{"formula": "TiSi2", "sg": "Fddd", "case": "Re dopant on a Ti site, a < b < c axis setting", "xc": "PBEsol + defect scattering theory", "remark": "not checked against measurements", "average residual resistivity per at.% over crystal directions, dilute limit [μΩ cm per at.%]": 11.8}
{"formula": "amorphous multicomponent oxide with In, Ga and Zn cations in a mole ratio of 5:1:3", "case": "Zn atom (bonded to 4 O; 3.47 Å from the defect) at an O vacancy (charge +2; the missing O was bonded to 1 Ga and 2 Zn; nearest metals Zn at 2.4 Å, Zn at 2.5 Å, Ga at 2.7 Å, In at 2.9 Å and Ga at 3.4 Å)", "xc": "HSE06 on r²SCAN geometries", "remark": "such values missed their lab check; a learned potential made the glass", "zinc-67 quadrupolar coupling C_Q [MHz]": 33.5}
{"formula": "InGaZnO4 in a low-density amorphous state at 5.24 g/cm³", "case": "O atom (bonded to 1 In and 2 Ga; 3.73 Å from the defect) at an O vacancy holding two H (charge +2; as one H on metal and a hydroxyl; the missing O was bonded to 2 Ga and 2 Zn; nearest metals Ga at 1.8 Å, Ga at 1.9 Å, Zn at 2.6 Å, Zn at 3.4 Å and Zn at 3.6 Å)", "xc": "r²SCAN", "remark": "such values missed their lab check; a learned potential made the glass; includes a lasting rearrangement of the glass", "¹⁷O C_Q [MHz]": 5.34, "electric-field-gradient (EFG) asymmetry η": 0.36}
{"formula": "Si(001)-(2×1):H surface, apart from the reacting sites", "case": "reaction C2H5* → H* + C2H4(g) (β-hydride elimination; the group's β H atom goes to the Si atom that bore the alkyl) at the two atoms of one dimer (Si-C2H5 and Si-H), slab model with a 2.36 nm² lateral cell", "xc": "RPBE//r²SCAN+rVV10", "remark": "not checked against measurements", "ΔE to the non-interacting products (reaction energy) [eV]": 1.03, "ΔEr to the adsorbed product state, prior to desorption [eV]": 1.15, "desorption energy of the volatile product [eV]": -0.12}
{"formula": "quartz (SiO2)", "sg": "P3221", "case": "defect pair of a N dopant on an O site and a B dopant on a Si site, charge +1, spin 1/2, about C1 symmetry, nucleus: N with 1 O at 1.33 Å, 1 B at 1.54 Å and 1 Si at 1.89 Å, part of the defect and with the most spin", "xc": "PBEsol on HSE06 geometries", "isotropic part of the nitrogen-14 hyperfine tensor [MHz]": 20.1, "nitrogen-14 anisotropic hyperfine parameter (A∥ − a)/2 [MHz]": 33.1, "¹⁴N quadrupole coupling constant e²qQ/h [MHz]": 4.92, "∫(ρ↑ − ρ↓) dV over the atom's Voronoi cell [electrons]": 0.602}
{"formula": "amorphous Al2O3 with 7.2 OH/nm²", "case": "reaction O-H* + WF6 → O-WF5* + HF, 1.11 nm² slab cell, gas phase at 10 Pa", "xc": "transition-state theory on ωB97M-V//r²SCAN+rVV10", "remark": "not checked against measurements; one patch of a glass that a learned potential made; other bonds change too; the slab has a lower form", "Arrhenius activation energy for desorption of the gaseous product at 250 °C [eV]": 0.61, "common logarithm of k_des in s⁻¹ for the volatile product at 250 °C": 9.9}
{"formula": "gaseous SbS2", "case": "name: antimony disulfide", "xc": "ωB97M-V without VV10//ωB97X-D3(BJ)", "remark": "not checked against measurements", "static electronic polarizability (αxx + αyy + αzz)/3 [Å^3]": 14.4}
{"formula": "CF4 adsorbed on fluorinated monoclinic ZrO2(-111), with 18.0 F per nm²", "case": "coverage 0.75 per nm², intact", "xc": "RPBE-D3//r²SCAN+rVV10", "remark": "not checked against measurements; the surface is metastable, as it has a lower form", "ΔE_ads (negative means binding) [eV]": -0.07}
{"formula": "wurtzite AlN with Mg on 8.33% of the cation sites and Ta on 4.17% of the cation sites", "case": "stress-free, one quasi-random Al42Mg4Ta2N48 cell, lowest unconstrained path found for polarization reversal in 48 formula units", "xc": "r²SCAN", "remark": "not checked against measurements", "polarization switching barrier [meV per formula unit]": 80.1}
{"formula": "CHCHCHCHC* dissociation to CCHCHCHC* + H* at the (10-11) surface of ruthenium", "xc": "rev-vdW-DF2", "carbon-hydrogen distance in the activated complex (bond being broken) [Å]": 1.63, "imaginary frequency of the transition state (magnitude, rigid slab) [1/cm]": 782, "Bader charge on the adsorbate in the transition state (net) [e]": -1.08, "ΔZPE‡ (forward) [eV]": -0.11}
{"formula": "amorphous Ga2O3", "case": "Ga atom (bonded to 4 O; to 5 O without the defect; 3.52 Å from the defect) at an O vacancy holding one H (charge -1; as H on metal; the missing O was bonded to 3 Ga; nearest metals Ga at 1.5 Å, Ga at 1.7 Å, Ga at 2.2 Å, Ga at 2.9 Å and Ga at 3.4 Å)", "xc": "HSE06 on r²SCAN geometries", "remark": "such values missed their lab check; a learned potential made the glass; metals trap two of the electrons, and in HSE06 such forms are almost never as stable as charge +1; includes a lasting rearrangement of the glass", "C_Q(⁷¹Ga) [MHz]": 18.3}
{"formula": "ZnO(0001) (wurtzite, hydroxylated, 5.6 bridging OH/nm²)", "case": "Cl atom (in ClH2Si; bonded to Si) of the adsorbed product of the step O-H* + SiH2Cl2 → O-SiH2Cl* + HCl, at a coverage of 0.92/nm²", "xc": "PBEsol ΔSCF on r²SCAN+rVV10 geometries", "remark": "its lab check passed, but had no case like this; the slab has an unscreened polarization field; the slab's own field lowers the top's lines by roughly 0.2 eV against the substrate's; the product may have lower forms", "Cl 2p3/2 core ionization energy (relative to the vacuum level of the surface with no adsorbate, calibrated using one experimental peak) [eV]": 203.46}
{"formula": "gas-phase dissociative electron attachment e⁻ + AlCpCl → AlCp + Cl⁻", "xc": "B2GP-PLYP-D3(BJ)//ωB97X-D3(BJ)", "remark": "not checked against measurements", "thermodynamic threshold (T = 0 K) [eV]": -0.77}
{"formula": "complexed product pair [WHF5···SiF(NH2)3] from the reaction of WF6 with SiH(NH2)3 in the gas phase", "case": "singlet; second reactant: a molecular model of a hydride on nitride; surface modeled: silicon nitride", "xc": "r²SCAN-D4//ωB97X-D3(BJ)", "remark": "not checked against measurements", "298 K enthalpy referenced to the isolated reactants [kJ mol⁻¹]": -82.1}
{"formula": "adsorbate-free Rh (111) facet", "case": "Cl atom (bonded to S; one of 2 alike) of intact adsorbed SOCl2, at a coverage of 1.01/nm²", "xc": "r²SCAN on r²SCAN+rVV10 geometries", "remark": "at best metastable, as a reacted form is lower", "ground-state partial charge on Cl from Bader analysis [e]": -0.28, "Bader charge of Cl with the core hole (hole charge included) [e]": 0.07, "Bader electrons gained by the adsorbate upon core-hole creation (overestimates the charge transfer)": 0.83}
{"formula": "CO adsorbed on the Co(0001) surface", "xc": "RPBE//rev-vdW-DF2", "remark": "the same calculation in rev-vdW-DF2 missed its lab check", "binding energy to the surface (negative if bound) [eV]": -1.22, "E_f [CH4(g)/H2O(g)/H2(g) reference] [eV]": 1.49}
{"formula": "the aqueous cleavage of the Ge-H bond of GeH(GeH3)2-H (a cluster model of germanium) by HF2⁻", "case": "6 further explicit waters, etchant at 1 mol/L, direct path with no adduct", "xc": "r²SCAN-D4/SMD//B3LYP-D4", "remark": "this method missed its lab check; the change with temperature is unreliable; ωB97M-V's barriers for Ge and SiGe are far above those from measured etch rates", "log10(k_Eyring/s⁻¹) per bond at 80 °C with 1 mol/L etchant": -7.2}
{"formula": "dissociation of adsorbed SiCl3CH3 into SiCl2CH3* and Cl* on Si-terminated t-WSi2(112) (tetragonal)", "xc": "rev-vdW-DF2", "remark": "this method missed its lab check", "reaction barrier measured from the adsorbed reactant [eV]": 0.65, "saddle-point energy with respect to the gaseous reactant [eV]": 0.21}
{"formula": "gaseous Rh(NH3)⁺", "case": "triplet, cation of: amminerhodium", "xc": "ωB97X-D3(BJ)", "Rh–N separation [Å]": 2.158}
{"formula": "amorphous In-Ga oxide (In:Ga = 1:5)", "case": "Ga atom (bonded to 4 O; 3.39 Å from the defect) at interstitial H (charge -1; as H on metal; nearest metals Ga at 1.5 Å, Ga at 2.8 Å, Ga at 3.1 Å, Ga at 3.3 Å and In at 3.4 Å)", "xc": "r²SCAN", "remark": "not checked against measurements; a learned potential made the glass; usually not the lowest form at this charge; without the cell's charged background, about 0.2 eV higher per unit of positive charge; with the core hole its sign may differ", "initial-state gallium 1s core-electron binding energy minus its mean value in the film without defects [eV]": 0.04, "ΔEB(Ga 1s, initial state) with respect to the same site in the defect-free cell [eV]": 0.03}
{"formula": "heavily B-doped Si3Ge (P-4m2) with 2.08% substitution on the Ge sublattice (2.5×10²⁰ cm⁻³)", "case": "ordered alloy, periodically repeated neutral dopants, lattice constants fixed at the undoped r2SCAN values, no SOC", "xc": "LAK on r²SCAN geometries", "remark": "not checked against measurements", "impurity scattering potential for holes (rms matrix element times cell volume) at q = 0.40 Å⁻¹ and 0.08 eV from the valence band edge [eV Å³]": 62}
{"formula": "β-Si3N4", "sg": "P63/m", "case": "Cr on Si's site, charge -1, spin 3/2, about Cs symmetry, nucleus: Si with 4 N at 1.68 to 1.74 Å, 3.1 Å from the atom with the most spin", "xc": "r²SCAN on HSE06 geometries", "remark": "the isotropic part lacks core polarization", "Fermi-contact hyperfine coupling a for silicon-29 [MHz]": -5.82, "anisotropic HF interaction constant b for ²⁹Si (defined by A∥ = a + 2b) [MHz]": -0.58}
{"formula": "free-standing monolayer h-BN with a four-atom hole (one N and its three neighbours) whose 6 rim atoms each carry one H, plus one adsorbed Fe atom", "xc": "HSE06+rVV10 on r²SCAN+rVV10 geometries", "remark": "the same calculation in r2SCAN+rVV10 missed its lab check", "binding energy at the most stable site, relative to the free atom (positive = bound) [eV]": 0.12, "transition-state energy for penetration relative to the free atom [eV]": 0.67, "energy of the lowest-energy site referenced to the adatom on the pristine sheet [eV]": -0.13, "relative energy of the pass-through transition state (zero: adatom on pristine sheet) [eV]": 0.66}
{"formula": "gas-phase abstraction pathway from AlCl3 + SiCl3 to AlCl2 + SiCl4", "xc": "ωB97X-D3(BJ)", "bond length r(Al–Cl) (reactant 1, reacting bond) [Å]": 2.07, "Mayer bond order (MBO) of the reactive Al–Cl bond in the first reactant": 1.27, "q_Hirshfeld(Al) in the first reactant [e]": 0.54}
{"formula": "V_Sn in free-standing monolayer SnS (puckered)", "xc": "r²SCAN+rVV10", "equilibrium charge state at midgap [e]": -2}
{"formula": "amorphous multicomponent oxide with In, Ga and Zn cations in a mole ratio of 1:2:1", "case": "O atom (of those within 4 Å) whose 1s level changes most at an O vacancy holding one H (charge -1; with two electrons trapped on metals)", "xc": "r²SCAN", "remark": "such values missed their lab check; a learned potential made the glass; some sites may ionize in a larger cell; some sites aren't minima in HSE06; some sites include a lasting rearrangement of the glass; most sites are probably less stable than at charge +1", "¹⁷O C_Q magnitude (mean of 12 sites) [MHz]": 4.10, "¹⁷O C_Q magnitude (min of 12 sites) [MHz]": 2.06, "highest absolute value of C_Q(¹⁷O) across 12 sites [MHz]": 5.62, "1σ variation over 12 sites in the unsigned ¹⁷O NMR quadrupolar coupling C_Q [MHz]": 1.12}
{"formula": "amorphous multicomponent oxide with In, Ga and Zn cations in a mole ratio of 1:3:6", "case": "O atom (bonded to 2 In and 2 Zn; 2.65 Å from the defect) at interstitial H (charge -1; as H on metal; nearest metals Zn at 1.6 Å, Zn at 1.6 Å, In at 2.7 Å, Zn at 3.1 Å and Zn at 3.2 Å)", "xc": "r²SCAN", "remark": "such values missed their lab check; a learned potential made the glass; usually not the lowest form at this charge; includes a lasting rearrangement of the glass", "¹⁷O C_Q [MHz]": -2.64, "electric-field-gradient (EFG) asymmetry η": 0.38}
{"formula": "InAgSe2", "sg": "R-3m", "case": "r2SCAN-relaxed structure", "xc": "r²SCAN+SOC", "remark": "it has a gap, or nearly one, in some functional, so may be no metal; the lattice has imaginary phonons at 295 K in one or more functionals", "⟨vF⟩ [×10⁵ m/s]": 3.34}
{"formula": "reaction 2 NiAl(s) + Al(C2H5)3(g) → Ni2Al3(s) + 9/4 C(s) + 15/4 CH4(g)", "xc": "optB88-vdW//rev-vdW-DF2", "remark": "this method missed its lab check, putting depositions too far uphill", "reaction energy (electronic) [eV]": -2.64, "Gibbs free energy of reaction at 200 °C and 1 bar partial pressure of each gas [eV]": -4.08, "Gibbs free energy of reaction at 300 °C and 1 bar partial pressure of each gas [eV]": -4.34, "Gibbs free energy of reaction at 400 °C and 1 bar partial pressure of each gas [eV]": -4.60}
{"formula": "reaction MoOCl3(g) + e⁻ → MoCl3⁺(g) + O(g) + 2e⁻", "xc": "ωB97M-V//ωB97X-D3(BJ)", "remark": "not checked against measurements", "thermodynamic threshold (T = 0 K) [eV]": 14.91}
{"formula": "gaseous Ir(OH)2⁻", "case": "triplet, anion of: dihydroxoiridium", "xc": "ωB97M-V//ωB97X-D3(BJ)", "remark": "the singlet is spin-contaminated, so the true gap is probably about twice this", "singlet–triplet splitting ΔEST (singlet minus triplet, no ZPE) [eV]": 0.26}
{"formula": "bare (110) face of tungsten", "case": "reaction [C5H7O2]* + HfCp(NMe2)3 → NMe2* + [C5H7O2]Hf(C5H5)(NMe2)2* (HfCp(NMe2)3 = (cyclopentadienyl)tris(dimethylamido)hafnium) at a full inhibitor layer of acetylacetone (enol) (bound by Hacac → C5H7O2* + ½ H2; 2.7 per nm²), 1.48 nm² of surface per supercell", "xc": "r²SCAN+rVV10", "remark": "not checked against measurements; from a constrained structure, not a true saddle", "ΔE‡ relative to the separated reactants [eV]": 3.84, "ETS − EIS, with the adsorbed state as initial state (IS) [eV]": 4.65}